Simulation summary

Crystal & Space group & Functional & Remark & Volume [Å³ per atom] \\
\hline
NbWCrN3 & P3m1 & GGA-PBEsol & not the ground state; doubtful & 9.6 \\